According to r2SCAN+rVV10, a neutral Fe vacancy (site 1 of 3) in Ti4Fe3Pd [P4/mmm] (32-atom cell) (remark: doubtful) has a DOS near E_F (about ±0.4 eV) of 0.721 states/eV per atom, a spin polarization around the Fermi energy of -8.06 %, a total magnetization of the cell of 3.422 Bohr magnetons and a maximum atom-resolved spin moment of 2.014 Bohr magnetons.
According to HSE, neutral Cu_Si (4-fold site) in Ca2CuPt4Si3 [P-4m2] (supercell of 30 atoms) has a DOS near E_F (about ±0.4 eV) of 0.379 states/eV per atom.
At the PET-OMat-S (machine-learned potential) level, a neutral Sn vacancy in Pb3SnS4 [P21/m] (32-atom cell, from the pure elements) shows an E_form of 1.42 eV.
At the HSE level, Nb substituting for Ta in ScTa2Fe9 [C2/m] (1 in 6) shows a DOS near E_F (about ±0.4 eV) of 0.431 states/eV per atom, a spin polarization around the Fermi energy of -0.97 %, a total magnetization of the cell of 62.18 Bohr magnetons and a maximum atom-resolved spin moment of 3.003 Bohr magnetons.
According to optB86b-vdW, neutral N_i in Au5Ca8Pd [I-4] (supercell of 28 atoms) has a DOS near E_F (about ±0.4 eV) of 0.523 states/eV per atom.
According to GGA-PBEsol, As2PtY2 [P63mc] has a V/N of 21.3 Å³/atom.
According to HSE, the (10-10) CaLa2O6Zr surface [R-3] (d_slab = 6.9 Å) has a surface energy per unit area of 0.99 J/m².
At the r2SCAN+SOC level, FrLuS2 [P63/mmc] shows a hole effective mass (harmonic mean over directions) of 0.599 m₀.
According to HSE, the (010) Cu2HfS3 surface [P21/m] (d_slab = 5.5 Å) has an ionisation energy of 5.68 eV.
At the HSE level, the (110) surface of V2Mo [I4/mmm] (12.8 Å film) (remark: doubtful: it includes the strain energy of another functional's geometry) shows a surface energy per unit area of 2.79 J/m².
According to mBEEF, Ga6P2As3Sb [Cm] (remark: doubtful: it includes the strain energy of another functional's geometry) has an E_form of -0.36 eV/atom.
At the mTASK level, a neutral Cl vacancy in RbMgCl3 [Pm-3m] (40-atom cell) shows a total magnetization of the cell of 1 Bohr magnetons and a maximum atom-resolved spin moment of 0.031 Bohr magnetons.
At the HSE level, Al7GeIn4P12 [P1] (closely spaced dopants) shows a calculated maximum gap around the Fermi energy of 1.240 eV and a calculated highest occupied to lowest unoccupied eigenvalue gap of 0.703 eV.
At the HSE level, neutral H_i in La6O12Ta [R-3] (supercell of 38 atoms) shows a DOS near E_F (about ±0.4 eV) of 0.604 states/eV per atom.
According to mBEEF, the (11-20) surface of KCuTe [P63/mmc] (11.0 Å film) (remark: doubtful: it includes the strain energy of another functional's geometry) has a surface energy per unit area of 0.33 J/m².
At the WC level, Ti2NbIn [P4/mmm] shows a DOS near E_F (about ±0.2 eV) of 1.033 states/eV per atom and an average v_F of 3.183 10⁵ m/s.